First-principles data

Task: estimate the PBE0-D3(BJ)/SMD//B3LYP-D4 result for the aqueous cleavage of the V-O bond of VO(OH)2-OVO(OH)2 (a cluster model of V2O5) by H3PO4 (3 further explicit waters, etchant at 1 mol/L, a path on which the metal first binds the new group) (remark: this method missed its lab check; the metal has fewer neighbors than in many solids, so may react far more easily than its film; the metal may hold too few waters; ωB97M-V's barriers on metals are below measured ones; forms with a further bridge, which can be much lower, were left out).
Answer: ΔG‡(25 °C, largest rise from reactants or any earlier minimum) 57.4 kJ mol⁻¹ and base-10 logarithm of the per-bond Eyring rate in s⁻¹ at 25 °C and an etchant concentration of 1 mol L⁻¹ 2.7

Task: estimate the ωB97M-V/C-PCM//B3LYP-D4 result for the H3PO4-assisted B-N hydrolysis step in aqueous etching of SiBN (modeled by the B(OH)2-NHSiH3 cluster) (microsolvated by 3 extra waters, 1 mol/L etchant, associative route, not the most favorable path found) (remark: this method missed its lab check).
Answer: ΔG‡(25 °C, largest rise from reactants or any earlier minimum) 66.0 kJ mol⁻¹